{"formula": "N vacancy near the interface of SiO2 on Si3N4 (model 2)", "case": "0.0 Å into the a-Si3N4 from interface 1", "xc": "HSE06 hybrid DFT", "remark": "one site in one model; shallow levels aren't counted; the defect moves or rebonds away from this site; includes a wider rearrangement of the stack; its rebonding leaves an atom further out short of a bond", "q(EF = E_VBM), a-Si3N4 [e]": 3, "q at EF = E_CBM of amorphous Si3N4 [e]": -1}